First-principles data

Calculations on La3TlC (Pm-3m) (r2SCAN structure) with DFT-PBEsol yield an areal ballistic conductance for transport normal to the (001) plane of 0.297 ×10¹⁵ S/m², an areal ballistic conductance for transport normal to the (110) plane of 0.304 ×10¹⁵ S/m² and an areal ballistic conductance for transport normal to the (111) plane of 0.308 ×10¹⁵ S/m².
Calculations on the Si–O bond-breaking reaction of H3PO4 with the titanium silicate cluster Si(OH)3-OTi(OH)3 in water (3 further explicit waters, etchant at 1 mol/L, associative path) with r2SCAN-D4/SMD//B3LYP-D4 (remark: this method missed its lab check; includes the metal's uptake of water; the metal may hold too few waters; forms with a further bridge, which can be much lower, were left out) yield a complexation free energy at 25 °C (reactant complex minus separated reactants) of -2.6 kJ/mol, a G(TS1) − G(separated reactants) for Si–O formation at 25 °C of 51.0 kJ/mol, a G(first intermediate, adduct) − G(separated reactants) at 25 °C of 38.2 kJ/mol, a relative free energy of the second transition structure (H transfer) at 25 °C, with the sum of the isolated reactants set to zero of 62.7 kJ/mol, a second-intermediate free energy referenced to the free reactants (adduct, 25 °C) of 44.4 kJ/mol and a Gibbs free energy of TS3 (Si-O bond cleavage and H transfer) relative to the separated reactants at 25 °C of 58.6 kJ/mol.
With rev-vdW-DF2, we obtain for the CH3/CoSi2(111) adsorption system, bare substrate with Si-Co-Si trilayer termination (coverage 0.91 per nm², intact) a shortest bond length between an C atom of the adsorbate and an Si atom of the surface of 1.90 angstrom.
With r2SCAN+rVV10, we obtain for the band of the C-C stretch of CH bonded to two C and Hf (2 modes per cell) at the reacting site after the step O-H* + HfCp(NMe2)3 → O-Hf(C5H5)(NMe2)2* + HNMe2 on (101) surface of α-cristobalite SiO2 with 4.9 Q³ silanols/nm² (1.6 nm² cell) (remark: not checked against measurements; the product may have lower forms) an IR band intensity per simulation cell (electric field along the surface normal) of 0.0 km/mol.
With PBE0-D3(BJ), we obtain for the gas-phase reaction MoCpH(CO)3 → MoCpH(CO)2 + CO an interatomic distance from molybdenum to the carbon atom of the leaving ligand in the reactant of 1.976 angstrom, a total Wiberg-Mayer bond order to the leaving ligand of 1.03, a relaxed stretching force constant of the bond being broken of 277 N/m, a Bader fragment charge of the leaving ligand before dissociation of -0.28 e and a D_e (frozen fragment geometries) of 256 kJ/mol.
With optB88-vdW//rev-vdW-DF2, we obtain for CH3C(CH3)NC(CH3)NC(CH2)CH2 on Cu(111) (remark: the same calculation in rev-vdW-DF2 missed its lab check) a formation energy referenced to gas-phase CH4, NH3 and H2 of 8.13 eV.
Calculations on the aqueous reaction in which a water molecule, assisted by HF, cleaves the Si-Cl bond of Si(OH)3-Cl (3 further explicit waters, etchant at 1 mol/L, direct path with no adduct) with ωB97M-V/C-PCM//B3LYP-D4 (remark: this method missed its lab check) yield a complexation free energy at 25 °C (reactant complex minus separated reactants) of 30.3 kJ/mol, a G_rel of the TS (Si–O formation + Si–Cl scission + 2 H transfers, 25 °C, zero at isolated reactants) of 52.9 kJ/mol and a ΔG(separated reactants → product complex) at 25 °C of -3.9 kJ/mol.
With r2SCAN+rVV10, we obtain for Ni-doped antipolar orthorhombic Pbca ZrO2 with 3.12% Ni on the cation sites and 1.56% charge-compensating O vacancies on the O sites (stress-free, one quasi-random Zr31NiO63 cell) an average Bader charge of Ni of 1.30 e, an average Bader charge of Zr of 2.69 e and an average Bader charge of O of -1.34 e.
With PBE0-D3(BJ)//ωB97X-D3(BJ), we obtain for the gas-phase dissociative ionization e⁻ + VO(OMe)3 → V(OMe)3 + O⁺ + 2 e⁻ (remark: not checked against measurements) a thermodynamic threshold (T = 0 K) of 19.73 eV.
Calculations on GaN:Y (8.33 cat%), layered hexagonal structure with the layers fixed flat (clamped to the wurtzite phase's (0001) plane at +2% biaxial strain, one quasi-random Ga44Y4N48 cell) with DFT-r2SCAN (remark: not checked against measurements) yield a lattice constant a of 3.304 angstrom and a c of 4.929 angstrom.
Calculations on gaseous HfCpBr2 (name: dibromo(cyclopentadienyl)hafnium) with ωB97M-V//ωB97X-D3(BJ) (remark: not checked against measurements; a ground state's spin is unsure) yield an AEA of 0.82 eV and a negative-ion vertical detachment energy of 0.99 eV.
With r2SCAN+rVV10 on r2SCAN geometries, we obtain for a single interstitial Zn atom in a-Al2O3 (charge +2, mean over cells) (remark: not checked against measurements; a learned potential made the glass; a lower path may be missing) an energy barrier to migrate 10 Å from the most stable site of 2.66 eV.
With PBE0-D3(BJ), we obtain for the gas-phase reaction SnMe3(NEt2) → SnMe2(NEt2) + Me an interatomic distance from tin to the carbon atom of the leaving ligand in the reactant of 2.151 angstrom, a total Wiberg-Mayer bond order to the leaving ligand of 0.85, a relaxed stretching force constant of the bond being broken of 206 N/m, a Bader fragment charge of the leaving ligand before dissociation of -0.39 e and a D_e (frozen fragment geometries) of 320 kJ/mol.
With r2SCAN+rVV10, we obtain for the reaction Si-O + HBr → Si-Br + H-O of one molecule with one Si-O bond in organosilica glass (SiCOH) with equimolar CH3 and Si (model composition Si22C22O33H66) (at one 1.64 Å bond picked for a low transition state, with the attacked Si bonded to O at 1.62, O at 1.64, O at 1.65 and C at 1.84 Å, and the leaving O to 2 Si at an angle of 127° to the bond) (remark: this method missed its lab check on reaction energies; the glass is a bond-switching model) a Δ_rG at 25 °C and gas partial pressures of 1 bar each of 0.71 eV, a Δ_rG at 400 °C and gas partial pressures of 1 bar each of 1.26 eV and a Δ_rG at 900 °C and gas partial pressures of 1 bar each of 1.95 eV.
Calculations on wurtzite GaN with In on 50% of the cation sites (stress-free, one quasi-random Ga24In24N48 cell, single domain) with r2SCAN+rVV10 (remark: not checked against measurements) yield a piezoelectric stress coefficient e33 of 1.08 C m⁻², a piezoelectric stress coefficient e31 of -0.54 C m⁻², a piezoelectric stress coefficient e15 of -0.38 C m⁻² and an effective piezoelectric stress coefficient e31,f of a clamped film of -0.90 C m⁻².
With transition-state theory on r2SCAN+rVV10, we obtain for Mo(CO)6 adsorbed on a full inhibitor layer of butanal (bound by butanal → C4H7O* + ½ H2; 5.9 per nm²), less one molecule per cell, on bare Mo(110) (1.54 nm² cell) (remark: not checked against measurements; with estimated vibrations) a log10 of the rate constant for non-dissociative desorption in s⁻¹ at 150 °C of 12.5.